Calculated properties

ωB97X-D3(BJ) gives the gas-phase reaction of RuCl4 with HCl giving the oxidative-addition product RuHCl5 (remark: spin-contaminated; a species has a lower, rearranged form) a Cl-H distance (broken bond, in the product) of 2.73 Å, a Cl-H Mayer bond order (broken bond, in the product) of 0.03, a Ru-Cl distance (new bond in the product) of 2.19 Å, a Ru-Cl Mayer bond order (new bond in the product) of 1.11, a Ru-H distance (new bond in the product) of 1.56 Å and a Ru-H Mayer bond order (new bond in the product) of 0.87.